gold iridium iodide AuIrI$_4$ [C2/c] by r2SCAN+rVV10 => modulus of the iridium nuclear quadrupole coupling e²Qq/h 62.6 MHz, highest nuclear quadrupole resonance frequency of iridium 31.5 MHz
nickel iridium selenide NiIr$_2$Se$_5$ [Cmcm] by r2SCAN+rVV10 => modulus of the iridium nuclear quadrupole coupling e²Qq/h 207 MHz, highest nuclear quadrupole resonance frequency of iridium 103 MHz